Q: What does r2SCAN meta-GGA give for As1 Ir4 Mn5 Na1 (P4/nmm)?
A: The average surface energy of the equilibrium crystal shape is 0.60 J m-2, the relative area of the most exposed facet family in the Wulff construction is 80 %, the Wulff shape flatness is 7.33, the crystal elongation from the Wulff construction is 1, the Wulff crystal sphericity is 0.51 and the E$_{f}$ of a 5 nm nanoparticle is -0.372 eV per atom.

Task: estimate the r²SCAN+rVV10 result for B28 Cl14 Cs1 Y21 (P-3).
Answer: average surface energy of the equilibrium crystal shape 0.32 J m-2, relative area of the most exposed facet family in the Wulff construction 81 %, Wulff shape flatness 7.77, crystal elongation from the Wulff construction 1, Wulff crystal sphericity 0.50 and E$_{f}$ of a 5 nm nanoparticle -1.145 eV per atom

Task: estimate the r2SCAN meta-GGA result for Ba3 Hf2 K1 O10 Ta1 (P4/mmm).
Answer: average surface energy of the equilibrium crystal shape 0.65 J m-2, relative area of the most exposed facet family in the Wulff construction 62 %, Wulff shape flatness 3.04, crystal elongation from the Wulff construction 1 and E$_{f}$ of a 5 nm nanoparticle -3.254 eV per atom

Task: estimate the r²SCAN+rVV10 result for CsK2Mg3F9 (Cmcm).
Answer: average surface energy of the equilibrium crystal shape 0.34 J m-2, relative area of the most exposed facet family in the Wulff construction 62 %, Wulff shape flatness 3.3, crystal elongation from the Wulff construction 1.03, Wulff crystal sphericity 0.68 and E$_{f}$ of a 5 nm nanoparticle -3.528 eV per atom

Task: estimate the r²SCAN+rVV10 result for La3 N1 Te1 (Cmcm) (remark: with most of the surface rearranged).
Answer: average surface energy of the equilibrium crystal shape 0.82 J m-2, relative area of the most exposed facet family in the Wulff construction 31 %, Wulff shape flatness 1.03, crystal elongation from the Wulff construction 1.11, Wulff crystal sphericity 0.95 and E$_{f}$ of a 5 nm nanoparticle -1.196 eV per atom

Task: estimate the r²SCAN+rVV10 result for Ba3 Br1 Nb1 O6 Sc1 (P4/nmm).
Answer: average surface energy of the equilibrium crystal shape 0.42 J m-2, relative area of the most exposed facet family in the Wulff construction 73 % and crystal elongation from the Wulff construction 1

Task: estimate the r²SCAN+rVV10 result for Na1 Sb2 Sn2 (R-3m) (remark: with most of the surface rearranged).
Answer: average surface energy of the equilibrium crystal shape 0.48 J m-2, relative area of the most exposed facet family in the Wulff construction 46 %, Wulff shape flatness 1.05, crystal elongation from the Wulff construction 1, Wulff crystal sphericity 0.95 and E$_{f}$ of a 5 nm nanoparticle -0.084 eV per atom

Task: estimate the r²SCAN+rVV10 result for Au1 Li4 (I4/m).
Answer: average surface energy of the equilibrium crystal shape 0.64 J m-2, relative area of the most exposed facet family in the Wulff construction 36 %, Wulff shape flatness 1, crystal elongation from the Wulff construction 1.03, Wulff crystal sphericity 0.96 and E$_{f}$ of a 5 nm nanoparticle -0.204 eV per atom

Task: estimate the r²SCAN+U result for 2H-BaMnO$_{3}$ (P6$_{3}$/mmc).
Answer: average surface energy of the equilibrium crystal shape 0.81 J m-2, relative area of the most exposed facet family in the Wulff construction 68 %, Wulff shape flatness 1, crystal elongation from the Wulff construction 2.13, Wulff crystal sphericity 0.86 and E$_{f}$ of a 5 nm nanoparticle -2.443 eV per atom

Q: What does DFT-LDA give for Pb1 Te3 W1 (P-1)?
A: The average surface energy of the equilibrium crystal shape is 0.28 J m-2, the relative area of the most exposed facet family in the Wulff construction is 64 %, the Wulff shape flatness is 3.47, the crystal elongation from the Wulff construction is 1.14 and the E$_{f}$ of a 5 nm nanoparticle is -0.093 eV per atom.

Q: What does r2SCAN meta-GGA give for Hf (Fm-3m)?
A: The average surface energy of the equilibrium crystal shape is 1.81 J m-2, the Wulff shape flatness is 1, the crystal elongation from the Wulff construction is 1, the Wulff crystal sphericity is 0.97 and the E$_{f}$ of a 5 nm nanoparticle is 0.400 eV per atom.

Q: What does r²SCAN+rVV10 give for S2 Zr1 (Fd-3m)?
A: The average surface energy of the equilibrium crystal shape is 0.76 J m-2, the relative area of the most exposed facet family in the Wulff construction is 54 %, the Wulff shape flatness is 1, the crystal elongation from the Wulff construction is 1, the Wulff crystal sphericity is 0.93 and the E$_{f}$ of a 5 nm nanoparticle is -1.644 eV per atom.

Task: estimate the r²SCAN+rVV10 result for B12 Cs1 Sb6 Ti9 (P-31m).
Answer: average surface energy of the equilibrium crystal shape 0.76 J m-2, relative area of the most exposed facet family in the Wulff construction 66 %, Wulff shape flatness 3.96, crystal elongation from the Wulff construction 1, Wulff crystal sphericity 0.68 and E$_{f}$ of a 5 nm nanoparticle -0.695 eV per atom

Task: estimate the r2SCAN meta-GGA result for BaRuO3 (P63/mmc).
Answer: average surface energy of the equilibrium crystal shape 0.90 J m-2, relative area of the most exposed facet family in the Wulff construction 40 %, Wulff shape flatness 1 and E$_{f}$ of a 5 nm nanoparticle -1.928 eV per atom

Task: estimate the r²SCAN+U+rVV10 result for Li2 Ni5 O6 (P-3m1) (face: (1 0 8)).
Answer: average surface energy of the equilibrium crystal shape 0.73 J m-2, relative area of the most exposed facet family in the Wulff construction 65 %, Wulff shape flatness 4.47, crystal elongation from the Wulff construction 1 and E$_{f}$ of a 5 nm nanoparticle -1.305 eV per atom

Task: estimate the r2SCAN meta-GGA result for O2 Pb1 (Pnma).
Answer: average surface energy of the equilibrium crystal shape 0.74 J m-2, relative area of the most exposed facet family in the Wulff construction 34 %, Wulff shape flatness 1.23, crystal elongation from the Wulff construction 1.26, Wulff crystal sphericity 0.92 and E$_{f}$ of a 5 nm nanoparticle -0.811 eV per atom